Simulation summary

N4 Sc4 Zr1 (I4/m) by r²SCAN => atomic volume 12.9 Å³/atom
Bi1 In1 O4 (Cmmm) by SevenNet-l3i5 (machine-learned potential) => bulk modulus B$_0$ 125 GPa